LDA predicts that InAl2P2As (I-4m2) has an E_form of -0.42 eV per atom.

PET-MAD-S 1.6 (machine-learned potential) predicts that D022 NbPd3 has an E_form of -0.44 eV per atom.

MACE-MPA-0 (machine-learned potential) predicts that the hafnium germanide Hf2Ge (I4/mcm) has an E_form of -0.65 eV per atom.

PBEsol predicts that intermetallic Ti2In (I4/mmm) has an E_form of -0.18 eV per atom.

PBEsol gives intermetallic NbRuPtIr (P4mm) an E_form of -0.22 eV per atom.

LDA gives the yttrium tantalum selenide YTaSe4 (P2/c) an E_form of -1.12 eV per atom.

PBEsol predicts that antifluorite potassium telluride has an E_form of -1.00 eV per atom.

PET-OMat-S (machine-learned potential) gives the molybdenum niobium nitride Mo3NbN4 (P4/mmm) an E_form of -0.32 eV per atom.

PET-OMat-S (machine-learned potential) gives intermetallic Mo2PtCu (P4mm) an E_form of 0.02 eV per atom.

PBE predicts that the tungsten aluminum nitride WAlN2 (P3m1) (remark: doubtful: it includes the strain energy of another functional's geometry) has an E_form of -0.75 eV per atom.

MACE-MPA-0 (machine-learned potential) predicts that Pb2SSe (P3m1) has an E_form of -0.51 eV per atom.

PBE predicts that intermetallic WTaCuAl5 (P4/mmm) has an E_form of -0.15 eV per atom.

AM05 predicts that the calcium aluminum germanide CaAl2Ge2 (P-3m1) has an E_form of -0.38 eV per atom.

PBE gives intermetallic TaMo2 (I4/mmm) an E_form of -0.17 eV per atom.

PBEsol gives the tantalum vanadium carbide Ta3VC2 (P3m1) an E_form of -0.60 eV per atom.

r2SCAN gives antiperovskite La3InN (Pm-3m) an E_form of -1.08 eV per atom.

PBEsol predicts that Mg6BiSb3 (Cm) has an E_form of -0.34 eV per atom.

r2SCAN predicts that the titanium niobium carbide TiNb2C3 (P-3m1) has an E_form of -0.83 eV per atom.

PBE gives BaO (P63/mmc) an E_form of -2.46 eV per atom. As measured, BaO (rock-salt, Fm-3m) has a formation enthalpy of -133.4 kcal/mol (298 K).

PBE gives Al3S2 (R32) an E_form of -0.12 eV per atom.

PET-OMat-S (machine-learned potential) gives the zirconium hafnium carbide ZrHfC2 (P4/mmm) an E_form of -0.96 eV per atom.

LDA predicts that intermetallic HfAg2In (Fm-3m) has an E_form of -0.13 eV per atom.

SCAN predicts that GeSi5 (I-4m2) has an E_form of 0.01 eV per atom.

rev-vdW-DF2 predicts that intermetallic AgCu2Sn (P-6m2) has an E_form of 0.21 eV per atom.